Simulation summary

compound  case  method  remark  harmonic free energy of adsorption at 10 Pa (200 °C) [eV]  harmonic free energy of adsorption at 10 Pa (300 °C) [eV]  harmonic free energy of adsorption at 10 Pa (400 °C) [eV]
Al(N(CH3)2)(CH3)2 adsorbed on Mo(110)  -  rev-vdW-DF2  this method missed its lab check on binding energies; some starts fell apart, so it may be short-lived  -0.99  -0.69  -0.39
TiCl3 on the Si-terminated (021) facet of TiSi2 in the C49 structure (axis convention a < c < b)  -  r2SCAN+rVV10//rev-vdW-DF2  the same calculation in rev-vdW-DF2 missed its lab check on binding energies; the surface itself rearranges  -0.98  -0.70  -0.41
Rh(acac)(CO)2 adsorbed on Si-terminated MnP-type RhSi(011) (axes b < a < c)  acac: acetylacetonate  r2SCAN+rVV10//rev-vdW-DF2  the same calculation in rev-vdW-DF2 missed its lab check on binding energies  -1.87  -1.58  -1.29
CH2NH adsorbed on the Si-terminated (112) surface of tetragonal MoSi2  -  RPBE//rev-vdW-DF2  the same calculation in rev-vdW-DF2 missed its lab check on binding energies  0.21  0.48  0.74
BH2OC(CF3)(CHC(CF3)(O))(ads) on Ru(0001)  -  RPBE//rev-vdW-DF2  the same calculation in rev-vdW-DF2 missed its lab check on binding energies  0.55  0.86  1.17
CH3CHCH2 adsorbed on Rh(211)  -  rev-vdW-DF2  this method missed its lab check on binding energies  -0.42  -0.16  0.10
Ni-terminated δ-Ni2Si(100) (axes b < a < c) with adsorbed cyclo[CH2CH2CH2CH2CH2]  -  optB88-vdW//rev-vdW-DF2  the same calculation in rev-vdW-DF2 missed its lab check on binding energies  0.39  0.63  0.87
Hdmap adsorbed on Ni/Si-terminated NiSi(111)  Hdmap: 1-dimethylamino-2-propanol  optB88-vdW//rev-vdW-DF2  the same calculation in rev-vdW-DF2 missed its lab check on binding energies  0.02  0.30  0.58
BH2N(C(CH3)(NCH3))(CH3) adsorbed on Ir(111)  -  rev-vdW-DF2  this method missed its lab check on binding energies; a bond is so stretched that an adsorbate may be little more than its pieces; some starts fell apart, so it may be short-lived  -1.31  -0.96  -0.63
AlHF2 adsorbed on Al-terminated Al3Ti(110)  -  r2SCAN+rVV10//rev-vdW-DF2  the same calculation in rev-vdW-DF2 missed its lab check on binding energies  -0.83  -0.57  -0.31
AlI3 adsorbate on the Al/Ni-terminated NiAl(110) facet  -  optB88-vdW//rev-vdW-DF2  the same calculation in rev-vdW-DF2 missed its lab check on binding energies  -0.74  -0.47  -0.22
SiF2 adsorbate on the Si/Ti-terminated Ti5Si3(0001) facet  -  RPBE//rev-vdW-DF2  the same calculation in rev-vdW-DF2 missed its lab check on binding energies; the program warned about an electronic state  -0.60  -0.33  -0.07